{"compound": "VPt2Se6", "system": "2D sheet", "method": "DFT-PBEsol", "electronic density of states near the Fermi level (within about 0.2 eV) [states/eV per atom]": 0.573, "spin polarization near the Fermi level [%]": 80.08, "maximum site-projected spin moment [Bohr magnetons]": 1.184}
{"compound": "α-zirconium", "method": "revPBE", "electronic density of states near the Fermi level (within about 0.2 eV) [states/eV per atom]": 1.017, "average v_F [10⁵ m/s]": 3.289}